Calculations on Ag (Im-3m) (+3.6% uniaxial strain along [001]) with OFR2 (remark: doubtful) yield an energy relative to the unstrained cell of -5.379 meV/atom.